| compound | case | method | remark | vertical ionization energy from occupied level 26 (counted from the HOMO, degenerate levels as one) [eV] | vertical ionization energy from occupied level 27 (counted from the HOMO, degenerate levels as one) [eV] | vertical ionization energy from occupied level 28 (counted from the HOMO, degenerate levels as one) [eV] | vertical ionization energy from occupied level 29 (counted from the HOMO, degenerate levels as one) [eV] | vertical ionization energy from occupied level 30 (counted from the HOMO, degenerate levels as one) [eV] | vertical ionization energy from occupied level 31 (counted from the HOMO, degenerate levels as one) [eV] |
|---|---|---|---|---|---|---|---|---|---|
| gaseous InCl2(hfac) | name: dichloro(hexafluoroacetylacetonato)indium | G0W0@ωB97X-D3(BJ)//ωB97X-D3(BJ) | not checked against measurements | 25.2 | 26.2 | 26.4 | 26.5 | 26.6 | 33.8 |